Computed values

When RbKLa2Te4 (C2/m, No. 12) (+0.5% uniaxial strain along [001]) is calculated with MACE-MPA-0 (machine-learned potential), the energy relative to the unstrained cell is 0.139 meV/atom and the uniaxial stress, positive in tension is 0.219 GPa.
When Zn7Se2Te5 (R3m) (-2.4% biaxial strain in the (0001) plane, other dimensions held) is calculated with Stillinger-Weber (force field), the energy relative to the unstrained cell is 18.44 meV/atom and the mean in-plane stress, positive in tension is -5.207 GPa.
When disilicon dinitride oxide (Cmc21, No. 36) (-2% uniaxial strain along [100]) is calculated with PET-MAD-S 1.6+D3(BJ) (machine-learned potential), the energy relative to the unstrained cell is 3.990 meV/atom and the uniaxial stress, positive in tension is -5.402 GPa.
We ran rev-vdW-DF2 on Sc2Ge2Te5 (P-3m1, No. 164) (+1.5% biaxial strain in the (0001) plane) and found that its energy relative to the unstrained cell is 3.160 meV/atom and its mean in-plane stress, positive in tension is 1.175 GPa.